First-principles data

- cubic Y2O3, Co at an interstitial site (Co_i): G0W0 from r²SCAN + r²SCAN relaxation energies (remark: a lower state may be missing; less sure for a partly filled d or f shell; an unsure finite-size correction; the carriers may be the host's own; a charge may not be stable; the host's gap may be too narrow; not converged with the cell's size; not checked against measurements) transition level above valence band (+4/+3) 0.10 eV
- CH3OH(ad) on a Mo(110) slab preloaded with 2.3 C5H4Et groups per nm², supercell area of 1.75 nm²: RPBE//rev-vdW-DF2 (remark: the same calculation in rev-vdW-DF2 missed its lab check on clean surfaces) adsorption energy (negative if bound) 0.13 eV
- reaction Ru(C6H6)(chd)* → Ru(cyclo[CCHCHCHCHCH])(chd)* + H* on Ru(10-15) precovered with 5.9 O per nm², 1.69 nm² cell, chd: 1,3-cyclohexadiene: optB88-vdW//rev-vdW-DF2 (remark: the same calculation in rev-vdW-DF2 missed its lab check on clean surfaces' barriers; the layer rearranges into a higher form than its reference, and a lower one may exist; the search may have missed a lower arrangement of the layer) energy of the transition state relative to the gas-phase reactant -2.62 eV, energy of the transition state less that on the clean surface, both relative to the gas 0.89 eV
- m-phase (P21/c) HfO2 containing 6.25 at.% Sr on a cation basis and compensating V_O on 3.12% of the O sites, with Sr successively filling adjacent cation planes parallel to (001) of the polar phase, Hf30Sr2O62 supercell, cell shape and volume relaxed to zero stress: DFT-PBEsol (remark: not checked against measurements) energy relative to the polar Pca21 phase -48.0 meV per formula unit
- clean Ge(001)-2×1, reaction Ge2H6(g) → Ge2H5* + H* (dissociative adsorption; Ge2H5 goes to the Sn atom and H to the Ge atom) at neighbouring atoms of two dimers in one row (bare Ge and bare Sn), 2.56 nm² cell: r²SCAN+rVV10 (remark: this method missed its lab check on barriers) activation barrier (from the adsorbed state) 0.63 eV, transition-state energy (relative to the separated reactants) 0.04 eV, reverse barrier 1.48 eV, overall barrier (largest rise from any state to a later one) 0.63 eV
- shorted capacitor of polar (Pca21) Hf0.5Zr0.5O2 (001) on Ti-ended TiN(111) and under Ta-ended TaN(111), 8 cation planes thick, ordered alloy, rock-salt TiN and rock-salt TaN strained to fit the film, abrupt single-domain model, polarization counted from cubic fluorite, polarized away from the top interface: LDA on r²SCAN+rVV10 geometries (remark: the same calculation in HSE06 missed its lab check; an electrode reconstructed; the film became distorted at an interface) electron barrier (interface that the polarization points away from) 0.79 eV, electron barrier (interface that the polarization points toward) 0.27 eV, hole barrier (interface that the polarization points away from) 3.17 eV, hole barrier (interface that the polarization points toward) 3.69 eV
- a-Si:H supercell of composition H12Si108 (hydrogen atomic fraction 10%), reaction Si-H + NH3 → Si-NH2 + H2 of one molecule with one Si-H bond, reacting bond 1.5 Å long, chosen for a low transition-state energy, attacked atom Si bonded to H (1.50 Å) and three Si (2.35, 2.36, 2.38 Å), leaving atom H bonded to 1 Si: PBE0-D3(BJ) on r²SCAN+rVV10 geometries (remark: a learned potential made the glass) calculated gap of the cell at Γ (before the molecule comes) 2.23 eV, calculated gap of the cell at Γ (with the molecule beside it, before it reacts) 2.08 eV, calculated gap of the cell at Γ (in the product) 2.23 eV
- gas-phase reaction In(OH)2Cl + H2O → In(OH)3 + HCl: CCSD(T)//ωB97X-D3(BJ) reaction enthalpy at 298 K 80.6 kJ/mol
- TiSi2 (Cmcm), Zn on Ti's site, rich limits set by the pure elements or spontaneous vacancies, ignoring other compounds: DFT-r2SCAN (remark: not checked against measurements) solution energy (Ti-rich, Zn from bulk Zn) 4.09 eV, solution energy (Si-rich, Zn from bulk Zn) 2.68 eV
- In dangling bond (back-bonded to two P and one O) near the Al2O3/In-terminated InP(001) interface, 0.5 Å into the InP from interface 1, the upper cation-terminated (001) face of InP against Al2O3, total charge 0, reaction: In-H → bare In + H in a nearby bond: DFT-r2SCAN (remark: one path at one site in one model; the bonds that change differ from those named; not checked against measurements) forward barrier 1.36 eV, reverse barrier 0.53 eV, reaction energy (final less initial state) 0.83 eV
- ordered Hf0.5Zr0.5O2 (No. 7), pair made of Hf-site Ga and Zr-site Al (GaHf–AlZr), polar orthorhombic phase, Hf and Zr in alternate (001) planes, charge -2, atom: Al with 6 O at 1.87 to 2.09 Å, part of the defect: PBEsol ΔSCF on r²SCAN geometries (remark: such values missed their lab check, which had only other elements) core-level Al 2p binding-energy shift (relative to Al on Hf's site at charge -1) -0.22 eV
- the reaction SiF2N(CH3)2* → SiFN(CH3)2* + F* on Si-terminated Mo5Si3(110): optB88-vdW//rev-vdW-DF2 (remark: the same calculation in rev-vdW-DF2 missed its lab check) activation barrier from the adsorbed reactant 0.87 eV
- Ni adatom on the S side of free-standing monolayer Janus 2H-MoSSe: r²SCAN+rVV10 (remark: not checked against measurements) binding energy of the free neutral atom to the sheet (positive if bound) 3.34 eV
- (111) surface of germanium with every outermost atom terminated by a single hydrogen atom, etch step (*Ge)SiHCl2 → *GeH + SiCl2(g) (SiCl2 leaving), cell area 1.25 nm²: HSE06-D3(BJ)//r²SCAN+rVV10 with a ωB97M-V cluster correction (remark: r2SCAN+rVV10 missed its lab check on desorption) reaction energy (to the separated products) 2.01 eV
- a free-standing (110) film of 6 cation layers cut from rutile (P42/mnm) TiO2, 2×1 cell, bare, doped with 1 La for Ti and 1 F for O per 38 Å² cell, dopants in the middle layers: one-shot HSE06 on r²SCAN+rVV10 orbitals and geometries (remark: not checked against measurements) solution energy (taking up hexagonal La2O3 and HF and giving off rutile TiO2 and H2O) 1.064 eV per La
- amorphous InGaZnO_x (In/Ga/Zn molar ratio 2/3/1), Ga atom (bonded to 5 O; 3.88 Å from the defect) at interstitial H (charge -1; as H on metal; nearest metals Ga at 1.7 Å, Zn at 1.7 Å, Ga at 2.5 Å, In at 3.5 Å and In at 3.6 Å): HSE06 on r²SCAN geometries (remark: such values missed their lab check; a learned potential made the glass; usually not the lowest form at this charge; includes a lasting rearrangement of the glass) quadrupole coupling C_Q of ⁷¹Ga 24.7 MHz